Calculated properties

| compound | symmetry | system | theory | remark | result | experiment |
|---|---|---|---|---|---|---|
| Y8PtSe3S4 | R-3m | - | TASK | - | density of states within about 0.4 eV of the Fermi level 0.401 states/eV per atom | - |
| Pt₄AgZn₅ | #123 | - | MS-PBEl | - | density of states within about 0.2 eV of the Fermi level 0.235 states/eV per atom | - |
| Pd2Ni | Immm | (010) surface, 9.2 Å film | SOGGA | - | net moment 0.5 μB/atom | - |
| Mo2STeSe2 | Pm | - | r²SCAN+rVV10 | - | mean distance from Te to its 3 nearest neighbours 2.827 Å; mean distance from Se to its 3 nearest neighbours 2.572 Å | - |
| RuAl₂(001) slab | #139 | 16.8 Å film | PBEsol | - | surface energy 1.8 J/m2 | - |
| C14 TaCo₂ | - | scandium at the tantalum position, 1 in 12 | HSE06 | doubtful | substitution energy -0.3 eV | - |
| Pb₃SnSeTe₃ | #25 | neutral vacancy on the lead sublattice (site 2 of 3), 32-atom cell | r2SCAN | - | mean outward shift of the defect site's first shell of neighbours -0.028 Å; largest shift of a host atom 0.113 Å | - |
| Ba₂ScBiO₆ | #148 | neutral vacancy on the barium sublattice, 30-atom cell | r2SCAN | doubtful | net spin moment of the cell 1.997 μB | - |
| Rh₂PdSi₂(101) slab | #127 | 10.3 Å film | r²SCAN+D3(BJ)-ATM | - | work function 4.7 eV | - |
| Nb₂CN | #36 | - | HSE06 | - | density of states within about 0.4 eV of the Fermi level 0.412 states/eV per atom | - |
| trirutile-type NiTa₂O₆ | - | silicon at the nickel position, 1 in 4 | AM05 | - | net spin moment of the cell 4 μB; largest spin moment on one atom 1.317 μB | - |
| Ti₃AlC | #63 | silicon at the carbon position, 1 in 6 | PBEsol | - | density of states within about 0.4 eV of the Fermi level 0.692 states/eV per atom | - |
| Zr₅Ti₃Cd₄Au₄ | #6 | - | r2SCAN | - | energy of formation -0.3 eV/atom | - |
| Mg2Pb4S5Se | Pmm2 | neutral Pb-on-Mg antisite (next to 4 S and 2 Se), 24-atom cell, from the pure elements | LDA | doubtful: it includes the strain energy of another functional's geometry | defect formation energy 1.5 eV | - |
| Mn₂Zr₂CGe₂ | #139 | - | HSE06 | - | density of states within about 0.2 eV of the Fermi level 0.303 states/eV per atom; spin polarisation near the Fermi level -35.72 %; largest spin moment on one atom 3.454 μB | - |
| VSnS₂Se₂ | #6 | bismuth at the tin position (next to 1 S and 5 Se), 12.5% Bi | r²SCAN+D3(BJ) | doubtful: the cells may differ in a second way, such as a distortion that only some of them made, so their differences needn't come from the stated change | density of states within about 0.4 eV of the Fermi level 0.385 states/eV per atom; spin polarisation near the Fermi level 61.40 %; net spin moment of the cell 7.218 μB; largest spin moment on one atom 1.384 μB | - |
| PdSe₆I₂ | #2 | 2D sheet, 4 layers | HSE03 | - | ionization energy 6.1 eV | - |
| CaMgAu2 | P4/mmm | (110) surface, 4.8 Å film | r2SCAN | doubtful | density of states within about 0.2 eV of the Fermi level 0.678 states/eV per atom | - |
| Mg₃S₂Se(010) slab | #71 | 5.3 Å film | HSE06 | - | electron affinity 2.3 eV | - |
| CaLaPd₅P₂ | #123 | strontium at the lanthanum position, 1 in 4 | PBEsol | - | substitution energy 0.8 eV | - |
| SrCaMgPAs | Cmc21 | neutral As vacancy, 60-atom cell | HSE06 | - | theoretical widest gap near the Fermi level 1.244 eV; theoretical gap between filled and empty levels 0.000 eV | - |
| SrBi₂O₆ | #193 | - | r²SCAN+D3(BJ)-ATM | - | theoretical widest gap near the Fermi level 1.671 eV; theoretical gap between filled and empty levels 1.671 eV | SrBi2O6 (P-31m): optical gap 2.0 eV (diffuse reflectance) |
| BaScB2O6 | R-3 | - | r2SCAN | - | density of states within about 0.4 eV of the Fermi level 0.459 states/eV per atom | - |
| AgCu2AlIn3 | Amm2 | - | r2SCAN | - | volume 19 Å³/atom | - |
| Ag₂CdGeSe₃Te(010) slab | #8 | 12.6 Å film | PET-OMAD-S (machine-learned potential) | - | surface energy 0.4 J/m2 | - |
| Ba₂GaSnAs(010) slab | #11 | 9.2 Å film | HSE06 | - | theoretical smallest direct gap 0.338 eV | - |
| ordered Mg₀.₅Zn₀.₅S(112̄0) slab | #156 | 5.8 Å film | HSE06 | - | theoretical smallest direct gap 4.097 eV | - |
| ZrTa₂MoS₈ | #25 | neutral molybdenum-on-tantalum antisite defect (site 2 of 2), 24-atom cell, from the pure elements | r2SCAN | doubtful: it includes the strain energy of another functional's geometry | defect formation energy 0.8 eV | - |
| RhPt4Cu7 | P-3m1 | - | HSEsol | - | bulk modulus 213 GPa | - |
| Sr₃AsSb(100) slab | #59 | 7.1 Å film | PBEsol | - | surface energy 0.8 J/m2 | - |
| ZrPdAg | #107 | - | PBEsol+DMFT | - | largest lasting moment of a d shell in the paramagnet 0.000 μB; largest instantaneous moment of a d shell 0.777 μB; mass enhancement of the quasiparticles 1.005 | - |
| Sr₂PdCuAs₂ | #187 | barium at the strontium position, 1 in 8 | HSE06 | doubtful | density of states within about 0.4 eV of the Fermi level 0.208 states/eV per atom | - |